Simulation summary

[PET-OMat-S (machine-learned potential)] LaIr2SnSi [I4mm] (remark: without LO-TO splitting): highest phonon wavenumber at q = 0 (without LO–TO splitting) = 356 cm-1
[PBEsol] ordered Ta0.5Nb0.5C [P-6m2], pressurized to 10 GPa (remark: without LO-TO splitting): highest phonon wavenumber at q = 0 (without LO–TO splitting) = 775 cm-1
[Stillinger-Weber (force field)] ordered Cd0.5Hg0.5S0.75Se0.25 [Pm] (remark: without LO-TO splitting): highest phonon wavenumber at q = 0 (without LO–TO splitting) = 367 cm-1
[PBEsol] BaSrAu3Ge4As [Pmm2] (remark: without LO-TO splitting): highest phonon wavenumber at q = 0 (without LO–TO splitting) = 194 cm-1
[HSE06+D3] XeF4 [I4/m] (remark: without LO-TO splitting): highest phonon wavenumber at q = 0 (without LO–TO splitting) = 572 cm-1
[PET-OMAD-S (machine-learned potential)] B6N5Sb [Cm] (remark: without LO-TO splitting): highest phonon wavenumber at q = 0 (without LO–TO splitting) = 1365 cm-1
[HSE06] HfZrPtCo [F-43m] (remark: without LO-TO splitting): highest phonon wavenumber at q = 0 (without LO–TO splitting) = 187 cm-1
[r2SCAN] YSc2Sb3 [I4/mmm] (remark: without LO-TO splitting): highest phonon wavenumber at q = 0 (without LO–TO splitting) = 203 cm-1
[BEEF-vdW] LiYbTe2 [R-3m] (remark: without LO-TO splitting): highest phonon wavenumber at q = 0 (without LO–TO splitting) = 258 cm-1
[PET-OMat-S (machine-learned potential)] Rb2NaFeBr6 [Fm-3m] (remark: not the ground state; without LO-TO splitting): highest phonon wavenumber at q = 0 (without LO–TO splitting) = 175 cm-1
[PET-OMat-S (machine-learned potential)] Nb3Co3Cu4 [P3m1] (remark: without LO-TO splitting): highest phonon wavenumber at q = 0 (without LO–TO splitting) = 270 cm-1
[PET-OMat-S (machine-learned potential)] Ti3Ru [Fm-3m] (remark: without LO-TO splitting): highest phonon wavenumber at q = 0 (without LO–TO splitting) = 236 cm-1
[MACE-MPA-0 (machine-learned potential)] PtCoNi4 [Pmmm] (remark: without LO-TO splitting): highest phonon wavenumber at q = 0 (without LO–TO splitting) = 248 cm-1
[r2SCAN] ordered Cd2SnS1.5Se1.5 [Cm] (remark: without LO-TO splitting): highest phonon wavenumber at q = 0 (without LO–TO splitting) = 228 cm-1
[PBEsol] PdLi4 [Immm] (remark: without LO-TO splitting): highest phonon wavenumber at q = 0 (without LO–TO splitting) = 440 cm-1
[r2SCAN] NbMn2Fe [P4/mmm] (remark: doubtful: it relaxed to a cell whose proportions differ from the given one's by over 8%; without LO-TO splitting): highest phonon wavenumber at q = 0 (without LO–TO splitting) = 261 cm-1